formula, space group, case, functional, remark, result
AsS, C2/m, "neutral S vacancy, 36-atom cell", rVV10, -, DOS within ~0.4 eV of EF 0.175 states/eV per atom
(10-10)-oriented InAg3Mg2 surface, P-3m1, film thickness 8.1 Å, HSE06, doubtful, DOS within ~0.2 eV of EF 0.261 states/eV per atom
(110)-oriented GaRh2Ta surface, P4/mmm, film thickness 4.1 Å, HSE06, -, calculated Eg 0.00 eV
Y2SiSe, R-3m, -, PBEsol, -, E_f -1.37 eV per atom
AuKS3, C2/c, -, HSE06, -, mean atomic volume 29.8 Å³ per atom
CrAsTe, P213, -, r²SCAN, -, directionally averaged hole effective mass (harmonic mean) 0.314 m0; maximum site-projected spin moment 3.150 μ_B
(010)-oriented ordered Ta0.5Nb0.5W3 surface, Imm2, film thickness 6.7 Å, PBEsol, -, electron work function 4.86 eV
BaSn2Te3, P-1, -, HSE06, doubtful, electron effective mass 0.16 m0
ordered Cs0.5Rb0.5Na2P, Pmm2, -, r²SCAN, -, mean atomic volume 30.9 Å³ per atom
(010)-oriented Sr2SbSnP surface, P21/m, film thickness 13.2 Å, HSE06, -, VBM depth below vacuum 4.03 eV
2H-TaS2, -, "cadmium substitutional on tantalum (Cd_Ta), sublattice concentration 1/8", r2SCAN+D3(BJ), -, length of lattice vector a 3.355 Å; c 12.15 Å; mean dopant–neighbour distance over the 6 closest atoms 2.617 Å; relative variation of the volume per atom 2.555 %
Ga3In4P6As, R3m, "silicon substitutional on phosphorus (Si_P) (site 1 of 6), sublattice concentration 1/18", MS1, doubtful, calculated maximum bandgap in the neighbourhood of the Fermi energy 0.599 eV
Bi2BaO4, R-3m, -, SevenNet-0+D3(BJ) (machine-learned potential), without LO-TO splitting, highest-frequency Γ mode without LO–TO splitting 657 cm^-1
(010)-oriented Y2SrTe4 surface, Cmcm, film thickness 14.2 Å, EV93, doubtful: the gap is so narrow that the bands may be crossed or inverted, calculated minimum vertical band gap 0.137 eV
MnBa2N4, Fmmm, -, PBEsol, doubtful: two programs disagree under PBEsol, magnetization M 0.04 Bohr magnetons per atom
SrTl2O2, R-3m, "Pb substituting for Tl, 1 in 14", PET-OMat-S+D3(BJ) (machine-learned potential), -, ΔE_sub 0.08 eV
ordered NbSnS3.5Se0.5, P3m1, -, r²SCAN, -, DOS within ~0.4 eV of EF 0.326 states/eV per atom
Pd2InGa, P63/mmc, -, r²SCAN, -, DOS within ~0.4 eV of EF 0.288 states/eV per atom
CsMoO3, P21/m, "(001) surface, 14.2 Å film", PBEsol, -, magnetization M 0.20 Bohr magnetons per atom
Ga6InP7, R3m, "neutral gallium-site vacancy (V_Ga) (site 6 of 6), 42-atom supercell, elemental reference states", r2SCAN+D4, doubtful: it includes the strain energy of another functional's geometry, defect formation energy 4.84 eV
BiCsO2, C2/c, "neutral copper in an interstitial position (Cu_i), 32 atoms/cell", SOGGA11, -, total spin magnetic moment of the cell 1 μ_B; maximum site-projected spin moment 0.217 μ_B
Hf6PtSe2, P-62m, "(10-10) surface, 19.2 Å film", r2SCAN+SOC, -, calculated Eg 0.00 eV
Ga2BaSe4, Cccm, "sulfur substitutional on selenium (S_Se) (site 1 of 2), sublattice concentration 1/16", PBEsol+D3, doubtful: it includes the strain energy of another functional's geometry, ΔE_sub -0.31 eV
Co3MnHf2, R-3m, "neutral hafnium-site vacancy (V_Hf), 24 atoms/cell", HSE06, -, DOS within ~0.4 eV of EF 0.448 states/eV per atom; near-EF spin polarization -5.68 %; total spin magnetic moment of the cell 25.86 μ_B; maximum site-projected spin moment 3.417 μ_B
D022 TaPd3, I4/mmm, "Mo substituting for Pd (site 1 of 2), 1 in 27", BLYP, -, DOS within ~0.4 eV of EF 0.497 states/eV per atom
CoFe4B2Si, Fmmm, -, r²SCAN, -, length of lattice vector a 7.808 Å; b lattice parameter 7.810 Å; c 10.17 Å
(11-20)-oriented PtZrGe surface, P63mc, film thickness 4.3 Å, r²SCAN, -, mean nearest-neighbor separation 2.628 Å; z_max − z_min of the slab's atomic positions 2.766 Å; min. internuclear distance 2.593 Å
V2Ca2SrO8, C2/m, -, r²SCAN, -, E_f -3.12 eV per atom
CrMoW2C4, P-62m, -, PET-OMat-S (machine-learned potential), -, mean atomic volume 10.0 Å³ per atom
BiLuYSbO8, C2, -, mBJ, -, electron effective mass 0.62 m0
Zr2AuGe2, P4/mbm, "Hf substituting for Zr, 1 in 12", r²SCAN, -, ΔE_sub 0.44 eV
MgCd2Zn2S5, Cm, "(010) surface, 3.9 Å film", r2SCAN+D4, -, electron affinity χ 3.35 eV